When YB2(11-20) [P6/mmm] grown on CrSb(10-10) [P6_3/mmc] is calculated with r²SCAN+rVV10, the ideal work of separation is 1.88 J/m², the smallest cross-interface atomic separation is 2.40 angstrom and the contact potential difference is -2.00 eV.